DFT results

SevenNet-l3i5 (machine-learned potential) gives Al$_2$CoTi (P3m1) (remark: doubtful: it relaxed to a cell whose proportions differ from the given one's by over 8%) a cell volume per atom of 14.9 Å^3/atom.